Q: What does r²SCAN give for an In atom (bonded to 5 O at 2.06 to 2.30 Å) in a-In–Ga–Zn–O with cation ratio In:Ga:Zn = 10:1:1 (quenched structure 6, no defects) (remark: such values missed their lab check, which had only other elements; a learned potential made the glass)?
A: The quadrupole coupling C_Q of ¹¹⁵In is -190 MHz and the field-gradient asymmetry η is 0.36.

Task: estimate the ωB97X-D3(BJ) result for the reactant complex of the gas-phase abstraction MoF5 + SiCl3 → MoF4 + SiCl3F (triplet).
Answer: Mo-F distance (bond that the reaction breaks) 1.90 Å, Mo-F Mayer bond order (bond that the reaction breaks) 0.77, Si-F distance (bond that the reaction forms) 2.73 Å and Si-F Mayer bond order (bond that the reaction forms) 0.06

Q: What does r²SCAN give for an O vacancy near the SiO$_2$ interface on the polar faces of 4H-SiC (model 3) (0.6 Å into the amorphous SiO2 from interface 2, the C face, (000-1), of 4H-SiC against SiO2, total charge +1, reaction: among the atoms of Si-H-C, a step that breaks C-H and Si-H and forms C-Si and O-H) (remark: one path at one site in one model; a more direct path may be much lower; the products have a lower arrangement; not checked against measurements)?
A: The reverse barrier is 1.02 eV.

Q: What does r2SCAN with HSE06 band edges give for substitutional vanadium on the Pb site in PZT 50/50 (Pb$_2$ZrTiO$_6$) (R3m) (at the 3a Wyckoff position, CN = 9 (O), d$_{avg}$ = 2.77 Å, Δμ$_i$ = 0 for all exchanged species, referenced to the pure elements) (remark: not checked against measurements)?
A: The formation energy with Fermi level in mid gap is -1.37 eV and the most stable charge with Fermi level in mid gap is 3 e.

Task: estimate the r2SCAN-D4/SMD//B3LYP-D4 result for the Si(OSiH$_3$)$_3$-H + H$_2$SO$_5$ reaction in water oxidizing the Si-H bond (cluster model of silicon's native oxide) (3 more explicit waters, c(etchant) = 1 mol/L, etchant preassembled, oxidation in multiple steps) (remark: this method missed its lab check).
Answer: Gibbs energy of the reactant complex relative to the separated reactants (25 °C) 30.9 kJ/mol, Gibbs energy of the intermediate relative to the separated reactants (adduct, 25 °C) 78.3 kJ/mol, Gibbs energy of the second transition state relative to the separated reactants (H-O forms, Si-H breaks, O-O breaks and 2 H transfers, 25 °C) 81.3 kJ/mol and Gibbs energy of the product complex relative to the separated reactants (25 °C) -426.4 kJ/mol

Task: estimate the HSE06 on r2SCAN+rVV10 geometries result for layered hexagonal (held flat) GaN with Ca on 8.33% of the cation sites and Hf on 8.33% of the cation sites (clamped to the wurtzite phase's (0001) plane at +2% biaxial strain, one quasi-random Ga40Ca4Hf4N48 cell) (remark: this method missed its lab check).
Answer: calculated band gap (counting any defect levels) 2.52 eV

Task: estimate the rev-vdW-DF2 result for the reaction Ni(CH2CHCH2)(Cp)* → Ni(CH2CHCH)(Cp)* + H* on Ni/Si-terminated NiSi(111) precovered with 4.3 I per nm² (1.16 nm² cell) (remark: this method missed its lab check on clean surfaces' barriers; the layer rearranges into a higher form than its reference, and a lower one may exist).
Answer: activation barrier from the adsorbed reactant 1.05 eV

Task: estimate the r2SCAN+rVV10 result for substitutional Li on the Al site in Al$_4$Sb$_3$As (P$\bar{4}$3m) (ordered phase of the alloy).
Answer: Bader charge of the Li atom (defect charge 0) 0.86 e, Bader charge of the Li atom (defect charge -1) 0.85 e and Bader charge of the Li atom (defect charge -2) 0.84 e

Task: estimate the HSE result for Sn on Si's site next to interstitial Li in alpha-quartz SiO2 (P3221) (charge 0, spin 1/2, about C1 symmetry, nucleus: O with 1 Si at 1.60 Å, 1 Li at 1.86 Å and 1 Sn at 2.07 Å, 2.07 Å from the atom with the most spin).
Answer: isotropic ¹⁷O hyperfine coupling a -10.9 MHz, axial ¹⁷O hyperfine coupling b (A∥ = a + 2b) -1.35 MHz, quadrupole coupling eQVzz/h of ¹⁷O -4.71 MHz, field-gradient asymmetry η 0.33, net spin on the atom (in its Voronoi cell) 0.006 electrons and net s spin on the atom (in its PAW sphere) 0.001 electrons

Task: estimate the LAK on r2SCAN geometries result for GaN (P63mc) with Ti on 6.25% of the Ga sites (2.7×10²¹ cm⁻³) (periodic array of neutral dopants, at the undoped r2SCAN lattice, site symmetry m, no spin-orbit coupling) (remark: not checked against measurements; another form is close in energy, and other methods may prefer it; dopant states pin the Fermi level, so the carrier count is an estimate).
Answer: Fermi level above the conduction band edge (undoped host with as many electrons in rigid bands) 0.459 eV and density of states at the Fermi level (undoped host with as many electrons in rigid bands) 6.3e+20 per eV per cm³

Task: estimate the G0W0@ωB97X-D3(BJ)//ωB97X-D3(BJ) result for gaseous WO2(NEtMe)2 (name: bis(ethylmethylamido)dioxotungsten) (remark: not checked against measurements).
Answer: binding energy of occupied level 19 (counted from the highest, with levels of like energy grouped) 22.1 eV, binding energy of occupied level 20 (counted from the highest, with levels of like energy grouped) 24.3 eV, binding energy of occupied level 21 (counted from the highest, with levels of like energy grouped) 26.9 eV, binding energy of occupied level 22 (counted from the highest, with levels of like energy grouped) 27.4 eV, binding energy of occupied level 23 (counted from the highest, with levels of like energy grouped) 27.8 eV and binding energy of occupied level 24 (counted from the highest, with levels of like energy grouped) 28.0 eV

Q: What does rev-vdW-DF2 give for an ordered monolayer of the phosphonic acid C18H39O3P (R-PO(OH)2 → RPO3H* + H*, R = octadecyl, H* on a surface anion) on bare GaN(10-10) (2.43 molecules per nm², 2 per cell) (remark: not checked against measurements; protons moved, so the layer isn't quite the equation's product)?
A: The reaction energy per molecule (from the uncoated surface and the gas, negative if favourable) is -6.41 eV and the reaction energy per area (from the uncoated surface and the gas, negative if favourable) is -15.6 eV/nm².